Computed values

rhenium at the Σ9 (221)[1-10] symmetric tilt grain boundary in bcc molybdenum, replacing the least crowded molybdenum atom, one solute atom for every 0.89 nm² by DFT-r2SCAN (remark: this method missed its lab check) -> E_seg vs. substitutional solute in bulk Mo (E_seg < 0: segregation favored) 0.19 eV